Simulation summary

| Formula | Space group | Method | Largest sphere-integrated Cr moment magnitude [Bohr magnetons] |
|---|---|---|---|
| Ca2CrHfO6 | P21/c, No. 14 | hybrid DFT (HSE06) | 1.70 |